Simulation summary

compound; symmetry; theory; result
tetragonal ordered CaSe0.8Te0.2; I4/m, No. 87; PET-OMAD-S+D3(BJ) (machine-learned potential); volume per atom 25.2 Å^3/atom
cubic MgYCu2; Fm-3m, No. 225; r2SCAN; "C44 21.19 GPa; Poisson's ratio ν_H in the Hill approximation 0.362; v_L (polycrystal) 4.376 km/s; transverse elastic wave velocity in the polycrystal 2.034 km/s; Debye temperature from elastic wave velocities 259.7 K"